First-principles data

formula, symmetry, system, functional, remark, result
Pt3Ag2, C2/m, "(001) surface, 4.5 Å film", DFT-r2SCAN, -, E_vac − EF 4.31 eV
GeSi₃O₈, "P2/m, No. 10", -, HSE06@PBE, -, theoretical largest energy gap near the Fermi level 5.524 eV; theoretical E_gap (HOMO-LUMO) 5.524 eV
Li₄GeS₃O, "Cmc2₁, No. 36", -, vdW-DF, -, mean atomic volume 17.5 Å^3/atom
Hf₂ZrS₆, "C2/m, No. 12", "atomically thin sheet, 2 ML", PBE+D3(BJ), -, cleaving energy 0.42 J/m²
Fe₄AsP, "P4mm, No. 99", "substitutional Zn impurity at the As site (ZnAs), doped with 25% zinc", DFT-r2SCAN, not the ground state, N(E) within ~0.4 eV of EF 0.781 states/eV per atom; spin polarization around the Fermi energy -32.50 %; total spin moment per cell 35.96 Bohr magnetons; largest on-site spin moment 2.697 Bohr magnetons
CaH2, Fm-3m, "(110) surface, 11.4 Å film", DFT-PBEsol, -, surface energy per unit area 0.64 J/m²
Lu2TaNbO8, P2, -, DFT-PBEsol, -, average distance from Lu to its 8 nearest neighbors 2.317 Å
HfTiO4, C2/m, -, MACE-MPA-0 (machine-learned potential), -, mean atomic volume 13.1 Å^3/atom